Q: What does r2SCAN meta-GGA give for La<sub>4</sub>SiO<sub>2</sub> [#63]?
A: The ΔH<sub>f</sub> is -1.95 eV per atom.

Task: estimate the r2SCANh result for Ba12Sr4HfTi15O48 [R3m].
Answer: ΔH<sub>f</sub> -3.45 eV per atom